DFT results

* N3 Ta1 W1 Zr1 (space group P3m1): rVV10 average DOS within approximately ±0.2 eV of the Fermi level 0.452 states/eV per atom
* ScIr2 (space group Fd-3m), on the lattice of ScNi2: revPBE average DOS within approximately ±0.2 eV of the Fermi level 0.525 states/eV per atom